Computed values

Zr₄Mo₄Ge₃C₅ in P-3m1
functional: anisotropic Eliashberg theory in r2SCAN
superconducting transition temperature from anisotropic Eliashberg theory with the r2SCAN functional: 7.6 K

Ti4ZnB6 in Cmmm
functional: anisotropic Eliashberg theory in r2SCAN
superconducting transition temperature from anisotropic Eliashberg theory with the r2SCAN functional: 0.0 K

NiZnSi in P4/nmm
functional: anisotropic Eliashberg theory in r2SCAN
superconducting transition temperature from anisotropic Eliashberg theory with the r2SCAN functional: 1.2 K

InSnBi in I4₁md
functional: anisotropic Eliashberg theory in r2SCAN
superconducting transition temperature from anisotropic Eliashberg theory with the r2SCAN functional: 4.6 K

Sc₂ReTc₃ in P6₃/mmc
functional: anisotropic Eliashberg theory in r2SCAN
superconducting transition temperature from anisotropic Eliashberg theory with the r2SCAN functional: 13.8 K

Ti2NbCN2 in R3m
functional: anisotropic Eliashberg theory in r2SCAN
superconducting transition temperature from anisotropic Eliashberg theory with the r2SCAN functional: 3.1 K

TmTa₄B₁₀ in Cmmm
functional: anisotropic Eliashberg theory in r2SCAN
superconducting transition temperature from anisotropic Eliashberg theory with the r2SCAN functional: 3.0 K

LiTa₄C₄ in I4/m
functional: anisotropic Eliashberg theory in r2SCAN
superconducting transition temperature from anisotropic Eliashberg theory with the r2SCAN functional: 1.2 K

PdAu₂Be₃ in P4mm
functional: anisotropic Eliashberg theory in r2SCAN
superconducting transition temperature from anisotropic Eliashberg theory with the r2SCAN functional: 0.6 K

In11S16 in R-3m
functional: anisotropic Eliashberg theory in r2SCAN
superconducting transition temperature from anisotropic Eliashberg theory with the r2SCAN functional: 0.0 K

BaLa₂Sc₂Ru₂As₂O₅ in I4/mmm
functional: anisotropic Eliashberg theory in r2SCAN
superconducting transition temperature from anisotropic Eliashberg theory with the r2SCAN functional: 4.1 K

Zr₃O₄ in P-4m2
functional: anisotropic Eliashberg theory in r2SCAN
superconducting transition temperature from anisotropic Eliashberg theory with the r2SCAN functional: 2.2 K

ScZr2N3 in Immm
functional: anisotropic Eliashberg theory in r2SCAN
superconducting transition temperature from anisotropic Eliashberg theory with the r2SCAN functional: 3.4 K

Co₂Be₉B in R3m
functional: anisotropic Eliashberg theory in r2SCAN
superconducting transition temperature from anisotropic Eliashberg theory with the r2SCAN functional: 0.0 K

Zr3Nb2Os3 in P63/mcm
functional: anisotropic Eliashberg theory in r2SCAN
superconducting transition temperature from anisotropic Eliashberg theory with the r2SCAN functional: 3.5 K

Zr5TiN6 in C2/m
functional: anisotropic Eliashberg theory in r2SCAN
superconducting transition temperature from anisotropic Eliashberg theory with the r2SCAN functional: 14.5 K

NbMo₃N in P4/nmm
functional: anisotropic Eliashberg theory in r2SCAN
superconducting transition temperature from anisotropic Eliashberg theory with the r2SCAN functional: 10.9 K

Co₃BeSi₄ in R3m
functional: anisotropic Eliashberg theory in r2SCAN
superconducting transition temperature from anisotropic Eliashberg theory with the r2SCAN functional: 4.9 K

Zr2Nb7Pb in R-3m
functional: anisotropic Eliashberg theory in r2SCAN
superconducting transition temperature from anisotropic Eliashberg theory with the r2SCAN functional: 9.2 K

Er₂Au₂Sn in P4₂/mnm
functional: anisotropic Eliashberg theory in r2SCAN
superconducting transition temperature from anisotropic Eliashberg theory with the r2SCAN functional: 0.3 K

InSbTe in P-3m1
functional: anisotropic Eliashberg theory in r2SCAN
superconducting transition temperature from anisotropic Eliashberg theory with the r2SCAN functional: 4.3 K

W9C4 in R32
functional: anisotropic Eliashberg theory in r2SCAN
superconducting transition temperature from anisotropic Eliashberg theory with the r2SCAN functional: 3.2 K

Tm3Pt4 in R-3
functional: anisotropic Eliashberg theory in r2SCAN
superconducting transition temperature from anisotropic Eliashberg theory with the r2SCAN functional: 0.0 K

PdAu₄Be₅ in P4/mmm
functional: anisotropic Eliashberg theory in r2SCAN
superconducting transition temperature from anisotropic Eliashberg theory with the r2SCAN functional: 3.1 K

MgInSe2 in P4/mmm
functional: anisotropic Eliashberg theory in r2SCAN
superconducting transition temperature from anisotropic Eliashberg theory with the r2SCAN functional: 3.6 K

Ti₂NbC₃ in P-3m1
functional: anisotropic Eliashberg theory in r2SCAN
superconducting transition temperature from anisotropic Eliashberg theory with the r2SCAN functional: 2.9 K

ScNiIn in P-62m
functional: anisotropic Eliashberg theory in r2SCAN
superconducting transition temperature from anisotropic Eliashberg theory with the r2SCAN functional: 3.4 K

Sc6O5N in Pmmm
functional: anisotropic Eliashberg theory in r2SCAN
superconducting transition temperature from anisotropic Eliashberg theory with the r2SCAN functional: 13.1 K

Ra4Pt5Cd in C2/m
functional: anisotropic Eliashberg theory in r2SCAN
superconducting transition temperature from anisotropic Eliashberg theory with the r2SCAN functional: 0.0 K